DFT results

Within DFT-r2SCAN, PdSn₃ in Cmce ((001) biaxial strain, ε = -1%) is found to have a longest distance from Pd to its first shell of neighbours of 2.945 Å and a strain normal to the (001) plane of 0.772 %. Hf₂PdN in Cmcm (under uniaxial strain of +1% in the [100] direction) was studied in DFT-r2SCAN, where its longest distance from Pd to its first shell of neighbours equals 3.388 Å and its mean transverse strain equals -0.276 %. Hf₅Pd in Cmmm was studied in DFT-r2SCAN, where its longest distance from Pd to its first shell of neighbours equals 2.964 Å. Within DFT-r2SCAN, Sr₂Pd₂Al in Fdd2 ((001) biaxial strain, ε = +2%) is found to have a longest distance from Pd to its first shell of neighbours of 2.590 Å and a strain normal to the (001) plane of -1.761 %. Within DFT-PBEsol, Fe₃Co₄Pd in Pm ((001) biaxial strain, ε = -0.75%) is found to have a longest distance from Pd to its first shell of neighbours of 3.082 Å and a strain normal to the (001) plane of 1.182 %. Within DFT-r2SCAN, Zr₂PdSi₂ in Immm (under uniaxial strain of +1% in the [010] direction) is found to have a longest distance from Pd to its first shell of neighbours of 2.444 Å and a mean transverse strain of -0.273 %. Within DFT-r2SCAN, Zr3PdSi3 in C2/m (+4.5% biaxial strain in the (001) plane) is found to have a longest distance from Pd to its first shell of neighbours of 2.515 Å and a strain normal to the (001) plane of -3.093 %. Within r2SCAN+rVV10, TaPdTe₄ in Cm ((100) biaxial strain, ε = -1%) is found to have a longest distance from Pd to its first shell of neighbours of 3.143 Å and a strain normal to the (100) plane of 1.329 %. PdSn₄ in Ccce (under uniaxial strain of +1% in the [100] direction) was studied in DFT-r2SCAN, where its longest distance from Pd to its first shell of neighbours equals 2.817 Å and its mean transverse strain equals -0.298 %. La₄PdO₇ in C2/m (under uniaxial strain of +1% in the [001] direction) was studied in DFT-HSE06, where its longest distance from Pd to its first shell of neighbours equals 2.028 Å and its mean transverse strain equals -0.236 %. Co3Pd4Ni in Pmm2 (-1% uniaxial strain along [010]) was studied in DFT-PBEsol, where its longest distance from Pd to its first shell of neighbours equals 2.706 Å and its mean transverse strain equals 0.306 %. CaCu₃PdZn₂ in Fmm2 ((001) biaxial strain, ε = +1.6%) was studied in DFT-r2SCAN, where its longest distance from Pd to its first shell of neighbours equals 3.056 Å and its strain normal to the (001) plane equals -1.517 %. Pd₃Se₄ in C2/m (under uniaxial strain of -0.5% in the [100] direction) was studied in DFT-r2SCAN, where its longest distance from Pd to its first shell of neighbours equals 2.938 Å. Within DFT-r2SCAN, Ti₃Pd₂PtGe₂Si in Amm2 (under uniaxial strain of +1% in the [001] direction) is found to have a longest distance from Pd to its first shell of neighbours of 2.494 Å and a mean transverse strain of -0.346 %. PdPtSe₂O₆ in P1̄ was studied in r2SCAN+rVV10, where its longest distance from Pd to its first shell of neighbours equals 2.026 Å. Within DFT-r2SCAN, HfPdSi in Pnma ((001) biaxial strain, ε = +1.5%) is found to have a longest distance from Pd to its first shell of neighbours of 3.124 Å and a strain normal to the (001) plane of -1.034 %. TiPd₃ in Pmmn was studied in DFT-r2SCAN, where its longest distance from Pd to its first shell of neighbours equals 2.825 Å. orthorhombic palladium monogermanide ((001) biaxial strain, ε = -3.6%) was studied in DFT-r2SCAN, where its longest distance from Pd to its first shell of neighbours equals 3.028 Å and its strain normal to the (001) plane equals 4.385 %. HfZrPdS₆ in P1 ((010) biaxial strain, ε = +1%) was studied in HSE06+D3, where its longest distance from Pd to its first shell of neighbours equals 2.366 Å and its strain normal to the (010) plane equals -1.594 %. Within DFT-PBEsol, CoPdNi₄ in C2/m (under uniaxial strain of -1.5% in the [100] direction) is found to have a longest distance from Pd to its first shell of neighbours of 2.547 Å and a mean transverse strain of 0.571 %. Pd₃Si₄ in C2/m ((100) biaxial strain, ε = +2%) was studied in DFT-r2SCAN, where its longest distance from Pd to its first shell of neighbours equals 2.748 Å and its strain normal to the (100) plane equals -2.099 %. Within DFT-r2SCAN, V5Pd in C2/m (-1.5% biaxial strain in the (001) plane) is found to have a longest distance from Pd to its first shell of neighbours of 2.999 Å and a strain normal to the (001) plane of 1.448 %. Within DFT-r2SCAN, Pt₂AuCu₂Pd₃ in C2/m (under uniaxial strain of +2.4% in the [010] direction) is found to have a longest distance from Pd to its first shell of neighbours of 2.770 Å and a mean transverse strain of -0.905 %. Within DFT-r2SCAN, RePd₆Au₂ in C2/m ((010) biaxial strain, ε = +1%) is found to have a longest distance from Pd to its first shell of neighbours of 2.969 Å and a strain normal to the (010) plane of -1.405 %. CoCu₅Pd₃ in Imm2 (under an applied pressure of 10 GPa) was studied in DFT-PBEsol, where its longest distance from Pd to its first shell of neighbours equals 2.645 Å and its change in volume equals -4.787 %. Co₂Pd₂Cu₃ in Imm2 (under uniaxial strain of -1% in the [100] direction) was studied in DFT-PBEsol, where its longest distance from Pd to its first shell of neighbours equals 2.619 Å and its mean transverse strain equals 0.331 %. Within r2SCAN+D3(BJ), PdHF₆ in C2/m ((001) biaxial strain, ε = -0.75%) is found to have a longest distance from Pd to its first shell of neighbours of 1.938 Å and a strain normal to the (001) plane of 0.239 %. Within DFT-r2SCAN, Ag₃Pd₃InSb in Imm2 ((010) biaxial strain, ε = -1.2%) is found to have a longest distance from Pd to its first shell of neighbours of 3.392 Å and a strain normal to the (010) plane of 1.157 %. Within DFT-r2SCAN, PtPd2Zn6 in C2/m (-1.5% biaxial strain in the (001) plane) is found to have a longest distance from Pd to its first shell of neighbours of 2.845 Å and a strain normal to the (001) plane of 2.453 %. Ag₅PdAl in P1 (under an applied pressure of 4 GPa) was studied in DFT-r2SCAN, where its longest distance from Pd to its first shell of neighbours equals 2.974 Å and its change in volume equals -3.136 %. Within DFT-r2SCAN, BaPd₂S₄ in P2₁/m ((001) biaxial strain, ε = -0.8%) is found to have a longest distance from Pd to its first shell of neighbours of 2.347 Å and a strain normal to the (001) plane of 0.957 %. Within DFT-r2SCAN, Pd₄AuCuSn₄ in Pm (under uniaxial strain of +3.6% in the [010] direction) is found to have a longest distance from Pd to its first shell of neighbours of 3.090 Å and a mean transverse strain of -1.161 %.